Computed values

PBEsol (partly with r²SCAN force constants) + T-matrix and Boltzmann transport run on indium gallium zinc oxide in R3m, Mn-on-Ga substitution (MnGa), direction-averaged, ordered cell, neutral charge state, unpaired electrons: 4 (remark: the same calculation in r2SCAN missed its lab check; leaves out scattering by the defect's spin or reorientation; the real, disordered material conducts heat much less well) finished: lattice thermal conductivity κL (300 K, 1e17 defects/cm³) = 22.7 W/(m K), lattice thermal conductivity at 300 K for a defect concentration of 1 × 10¹⁸ cm⁻³ = 22.7 W/(m K), 300 K lattice thermal conductivity at a defect density of 1E19 cm-3 = 22.7 W/(m K), 300 K lattice thermal conductivity at a defect density of 1E20 cm-3 = 22.0 W/(m K), κL at 300 K with 1 × 10²¹ defects/cm³ = 18.7 W/(m K)
PBEsol (partly with r²SCAN force constants) + T-matrix and Boltzmann transport run on 4H-SiC in P63mc, Ca on C's site, 4H polytype, hexagonal (h) C site, charge +3, 1 unpaired electron, Ca relaxed off the site, no free-carrier scattering, 1e20 defects/cm³ (remark: the same calculation in r2SCAN missed its lab check on dopants that give free carriers; the defect's scattering is probably a little low; leaves out scattering by the defect's spin or reorientation; may not be converged in the phonon mesh; rough, as its electronic state depends on the k-points) finished: in-plane (⊥ c) lattice thermal conductivity at 300 K = 132 W/(m K), phonon thermal conductivity parallel to the c-axis at T = 300 K = 122 W/(m K)